First-principles data

Compound & Case & Theory & Remark & Bader effective charge of xenon [e] & Largest single-atom displacement of the glass network [angstrom] & ΔE$_{strain}$ of the amorphous host [eV] \\
\hline
Si$_{4}$O$_{5}$N$_{2}$ glass & one Xe atom, at one cell's bottleneck, in a ring of 8 Si, 1 N and 7 O atoms, centred 1.84 Å from the nearest atom of the undisturbed glass, closest contact Xe to O 2.61 Å, at the transition state & r²SCAN+rVV10 & a learned potential made the glass & 0.07 & 0.90 & 2.29 \\